First-principles data

## β-Si3N4(0001) with 6.0 NH2 and 6.0 NH per nm², band of the antisymmetric N-H stretch of weakly hydrogen-bonded NH2 bonded to Si (one mode per cell) at the reacting site after the step N-MoCl4* + NH3 → N-MoCl3(NH2)* + HCl (earlier: MoCl5 binds at N-H and loses Cl as HCl; one surface proton had also moved), 1.5 nm² cell
GGA-PBEsol results
remark: the product may have lower forms
mean length of the stretching bonds: 1.026 Å

## bare Si(100), with buckled dimers (p(2×2)), band of the Si-O stretch of O bonded to Mo and Si (mixed with the Mo-O stretch of O bonded to Mo and Si; one mode per cell) at the reacting site after the step MoO2Cl2 → MoO2Cl* + Cl*, 1.2 nm² cell
GGA-PBEsol results
remark: the product may have lower forms
mean length of the stretching bonds: 1.689 Å

## amorphous SiO2 surface with 4.1 OH groups per nm², band of the C-H stretch of CH2 bonded to C and N (the higher in wavenumber of 2 such; one mode per cell) at the reacting site before the step O-H* + O-Hf(NEtMe)3* → (O)2Hf(NEtMe)2* + HNEtMe (earlier: Hf(NEtMe)4 binds at O-H and loses NEtMe as HNEtMe), A_cell = 1.5 nm²
r2SCAN+rVV10 results
remark: one small patch, and a learned potential made the glass
mean length of the stretching bonds: 1.099 Å
Cartesian force constant between the bond's two atoms (along the bond): 28.1 eV/Å²

## AlN(10-10) with NH2 and H coadsorbed one per site on all first-layer Al and N atoms respectively, band of the Al-N stretch of NH2 bonded to Al (mixed with the motion of the slab's own bonds; one mode per cell) at the reacting site after the step N-H* + Hf(NMe2)4 → N-Hf(NMe2)3* + HNMe2, A_cell = 0.9 nm²
rev-vdW-DF2 results
remark: the product may have lower forms
mean length of the stretching bonds: 1.843 Å

## hydroxylated monoclinic HfO2(-111), with 2.3 terminal OH and 2.3 bridging OH per nm², band of the Hf-Cl stretch of Cl bonded to Hf (one mode per cell) at the reacting site after the step O-H* + O-HfCl3* → (O)2HfCl2* + HCl (earlier: HfCl4 binds at O-H and loses Cl as HCl), 1.3 nm² cell
r2SCAN+rVV10 results
remark: the product may have lower forms
mean length of the stretching bonds: 2.349 Å
Cartesian force constant between the bond's two atoms (along the bond): 14.2 eV/Å²

## hydroxyl-terminated bixbyite In2O3(111) with 3.4 bridging OH groups per square nanometer, band of the symmetric Hf-Cl stretch of Cl bonded to Hf (one mode per cell) at the reacting site after the step O-H* + HfCl4 → O-HfCl3* + HCl, A_cell = 1.8 nm²
rev-vdW-DF2 results
remark: the product may have lower forms
mean length of the stretching bonds: 2.406 Å

## hydroxylated α-Al2O3(0001), with 15.3 bridging OH per nm², band of the O-H stretch of OH bonded to two Al (the higher in wavenumber of 2 such; 2 modes per cell) at the reacting site before the step O-H* + MoOCl4 → O-MoOCl3* + HCl, 1.4 nm² cell
rev-vdW-DF2 results
mean length of the stretching bonds: 0.968 Å

## bare Ru(0001), band of the symmetric Ru-F stretch of F bonded to three Ru (one mode per cell) at the reacting site before the step F* + BF2* → BF3 (earlier: BF3 dissociates at its bond to F), 1.0 nm² cell
GGA-PBEsol results
mean length of the stretching bonds: 2.239 Å